Computed values

OFR2 gives AlIn2N4Sc (space group R-3m, No. 166) (under biaxial strain of +1.2% in the (0001) plane) a mean atomic volume of 11.4 Å³/atom.
DFT (LDA) predicts that PbSnSeTe (space group Amm2) (+2% biaxial strain in the (010) plane, other dimensions held) has an elastic strain energy of 5.871 meV per atom and a ⟨σ_∥⟩ (tension positive) of 1.577 GPa.
r²SCAN+SOC gives Al3CaGe2La2Pt (space group Amm2, No. 38) a mean atomic volume of 22.0 Å³/atom.
DFT-PBEsol predicts that MgNZr2 (space group R3m, No. 160) (remark: without LO-TO splitting) has a highest phonon wavenumber at q = 0 (without LO–TO splitting) of 530 cm⁻¹.